Computed values

RhSi (rhodium silicide) (Pnma), Nb diffusing by the vacancy mechanism, substitutional on the Rh site, paired with a Rh vacancy, b < a < c setting; optB86b-vdW on r2SCAN geometries (remark: not checked against measurements; an upper bound; activation energies built on it missed their lab check); migration barrier (along [010]): 2.66 eV; upper bound on the migration barrier (in all three dimensions): 2.92 eV; top of the highest hop in which the guest moves (above the lowest guest-vacancy pair): 1.77 eV
C-type yttria, vacancy-assisted diffusion of substitutional Fe on Y sites, path: the lowest for long-range travel, charge -3; DFT-HSE06 (remark: not checked against measurements); migration barrier: 2.34 eV
diffusion of the pair of substitutional Si and a vacancy on Cu sites in bulk θ-CuAl2; DFT-PBEsol (remark: not checked against measurements; a path might leave an antisite behind); migration barrier: 1.03 eV
Hf (hafnium) (P6$_3$/mmc), Fe diffusing by the vacancy mechanism, replacing hafnium, with a hafnium-site vacancy as its partner; DFT-r2SCAN (remark: not checked against measurements); migration barrier (within the (001) plane): 0.87 eV; upper bound on the migration barrier (in all three dimensions): 0.89 eV; top of the highest hop in which the guest moves (above the lowest guest-vacancy pair): 0.87 eV; solute-vacancy binding energy (positive if they attract): 0.05 eV
sinoite (disilicon dinitride oxide), K interstitial migration, path: the lowest for long-range travel along one line, charge +1; DFT-r2SCAN (remark: not checked against measurements); migration barrier: 0.90 eV; migration volume (positive if pressure raises the barrier): 1.4 Å³; slope of the migration barrier with tensile biaxial strain in the (001) plane: -31 meV/%; slope of the migration barrier with tensile strain under uniaxial stress along [100]: 18 meV/%
diffusion of the pair of substitutional S and a vacancy on Si sites along the (114)[1-10] symmetric tilt grain boundary in C11b MoSi2; RPBE (remark: not checked against measurements); migration barrier (along [1-10]): 2.07 eV; migration barrier (along [22-1]): 3.45 eV; migration barrier in the easiest direction minus the bulk's: 1.02 eV; migration barrier in the easiest direction minus the bulk's, plus the segregation energy: -1.45 eV
AlTi$_2$N (P6$_3$/mmc), In diffusing by the vacancy mechanism, replacing aluminum, with an aluminum-site vacancy as its partner; DFT-r2SCAN (remark: not checked against measurements; activation energies built on it missed their lab check); migration barrier (within the (001) plane): 0.77 eV; top of the highest hop in which the guest moves (above the lowest guest-vacancy pair): 0.66 eV
Ta4N3 (I4/mmm), Rh migration by the interstitial mechanism, vacancy-ordered rock-salt structure; DFT-r2SCAN (remark: not checked against measurements; the ideal crystal is unstable in this method); migration barrier (within the (001) plane): 3.07 eV; upper bound on the migration barrier (in all three dimensions): 4.18 eV; solution energy at the highest saddle (against bulk Rh): 7.74 eV